Simulation summary

## zircon-type hafnium(IV) silicate, boron on the silicon site next to aluminum on the silicon site (B_Si–Al_Si), charge -1, spin 1/2, about Cs symmetry, nucleus: B with 4 O at 1.45 to 1.62 Å, part of the defect, 1.62 Å from the atom with the most spin
r2SCAN on HSE06 geometries results
boron-11 quadrupole coupling constant (QCC): 1.52 MHz
net spin within the atom's Voronoi cell: -0.017 electrons